DFT results

| Crystal | Space group | System | Method | IP [eV] | measured |
|---|---|---|---|---|---|
| CuAl₃Sb₂Te₂(001) surface | P4̄m2 | - | r2SCAN | 5.46 | - |
| orthorhombic Ca₂Si(001) surface | - | - | r2SCAN+rVV10 | 2.72 | - |
| Al2(CN2)3 | R-3c | (01-12) surface | r2SCAN+rVV10 | 6.83 | - |
| ordered Mg₀.₂Zn₀.₈O(010) surface | Cmc2₁ | - | r2SCAN | 5.78 | - |
| Y3ZrO6 | R-3 | (11-20) surface | r2SCAN+rVV10 | 3.14 | - |
| zinc blende AlAs(110) surface | - | - | PBEsol | 5.37 | AlAs (F-43m): ionisation energy 6 eV |
| LiBiF4 | I41/a | (101) surface | r2SCAN | 7.88 | - |
| PbLa3O6 | C2/c | (21-1) surface | r2SCAN | 4.82 | - |